Calculations on Ni at the Σ11 (113)[1-10] symmetric tilt grain boundary in fcc Rh (on Rh sites, solute coverage 1.19 atoms/nm²) with LDA (remark: the functionals differ on the solute's moment) yield a magnetic moment of the Ni solute of 0.00 μB.